formula	method	remark	result
cubic ZrO2(110) with a ZnSe(110) overlayer	r2SCAN+rVV10 with HSE06 band edges	-	valence band offset E_v(ZnSe) − E_v(ZrO2) 2.29 eV; conduction band offset E_c(ZnSe) − E_c(ZrO2) -0.362 eV
TmN(100) with a GeSe(100) overlayer	r2SCAN+rVV10 with HSE06 band edges	4f levels left out	valence band offset E_v(GeSe) − E_v(TmN) 0.298 eV; conduction band offset E_c(GeSe) − E_c(TmN) 0.695 eV
GaAs(111)A with a CdBr2(0001) [4H polytype] overlayer, fit 2	r2SCAN+rVV10 with HSE06 band edges	-	valence band offset E_v(CdBr2) − E_v(GaAs) -3.59 eV; conduction band offset E_c(CdBr2) − E_c(GaAs) -1.01 eV
FeS2(100) with a NaInS2(10-14) overlayer	r2SCAN+rVV10 with HSE06 band edges	-	valence band offset E_v(NaInS2) − E_v(FeS2) -0.298 eV; conduction band offset E_c(NaInS2) − E_c(FeS2) 0.267 eV
InP(110) with a NaInSe2(10-14) overlayer	r2SCAN+rVV10 with HSE06 band edges	-	valence band offset E_v(NaInSe2) − E_v(InP) -0.973 eV; conduction band offset E_c(NaInSe2) − E_c(InP) -0.573 eV
Cu2HgSiS4(110) with a FeF2(110) overlayer	r2SCAN+rVV10 with HSE06 band edges	-	valence band offset E_v(FeF2) − E_v(Cu2HgSiS4) -0.336 eV; conduction band offset E_c(FeF2) − E_c(Cu2HgSiS4) 1.73 eV
Fm-3m RbI(100) on F-43m GaAs(100), fit 2	r2SCAN+rVV10 with HSE06 band edges	-	valence band offset E_v(RbI) − E_v(GaAs) -1.91 eV; conduction band offset E_c(RbI) − E_c(GaAs) 1.39 eV
Fm-3m HfO2(111) on P63/m Ba4Ta2O9(0001)	r2SCAN+rVV10 with HSE06 band edges	-	valence band offset E_v(HfO2) − E_v(Ba4Ta2O9) -3.67 eV; conduction band offset E_c(HfO2) − E_c(Ba4Ta2O9) -3.84 eV
cubic ZnS(110) with a Mg2Ge(110) overlayer	r2SCAN+rVV10 with HSE06 band edges	-	valence band offset E_v(Mg2Ge) − E_v(ZnS) 2.28 eV; conduction band offset E_c(Mg2Ge) − E_c(ZnS) -0.703 eV
ZrSe3(001) with a SrTiO3(110) overlayer	r2SCAN+rVV10 with HSE06 band edges	-	valence band offset E_v(SrTiO3) − E_v(ZrSe3) -1.58 eV; conduction band offset E_c(SrTiO3) − E_c(ZrSe3) 0.813 eV
Si(111) with a CaCO3(0001) overlayer	r2SCAN+rVV10 with HSE06 band edges	-	valence band offset E_v(CaCO3) − E_v(Si) -2.55 eV; conduction band offset E_c(CaCO3) − E_c(Si) 3.47 eV
BaS(100) with a tetragonal ZrO2(001) overlayer	r2SCAN+rVV10 with HSE06 band edges	-	valence band offset E_v(ZrO2) − E_v(BaS) -2.22 eV; conduction band offset E_c(ZrO2) − E_c(BaS) 0.409 eV
MgS(100) with a RbBr(100) overlayer	r2SCAN+rVV10 with HSE06 band edges	-	valence band offset E_v(RbBr) − E_v(MgS) -1.30 eV; conduction band offset E_c(RbBr) − E_c(MgS) 0.224 eV
BaZrO3(110) with a cubic La2O3(110) overlayer	r2SCAN+rVV10 with HSE06 band edges	-	valence band offset E_v(La2O3) − E_v(BaZrO3) 0.523 eV; conduction band offset E_c(La2O3) − E_c(BaZrO3) 0.754 eV
CaZn2As2(0001) with a RbTbSe2(0001) overlayer	r2SCAN+rVV10 with HSE06 band edges	4f levels left out	valence band offset E_v(RbTbSe2) − E_v(CaZn2As2) 0.970 eV; conduction band offset E_c(RbTbSe2) − E_c(CaZn2As2) 2.30 eV
MoSe2(0001) with an AgScO2(0001) overlayer	r2SCAN+rVV10 with HSE06 band edges	-	valence band offset E_v(AgScO2) − E_v(MoSe2) 0.382 eV; conduction band offset E_c(AgScO2) − E_c(MoSe2) 2.50 eV